HSE06 run on tetragonal Li2InGaO4 [I-4, no. 82], at 6 GPa finished: lattice parameter a = 4.419 Å, c = 9.094 Å, ρ = 4.908 g/cm3, avg. NN distance rNN = 1.888 Å, minimum distance from O to its nearest neighbors = 1.841 Å, maximum first-shell O–neighbour separation r_max = 2.032 Å